According to DFT-r2SCAN, Gd5Sn3O (P63/mcm) has a number of 5d electrons per gadolinium atom in filled states of 2.0, a Gd 5d-band center vs. EF (occupied states) of -2.15 eV, a number of 4f electrons per gadolinium atom in filled states of 7.0, a Gd 4f-band center vs. EF (occupied states) of -5.54 eV, a number of 5s electrons per tin atom in filled states of 1.3 and a Sn 5s-band center vs. EF (occupied states) of -7.27 eV.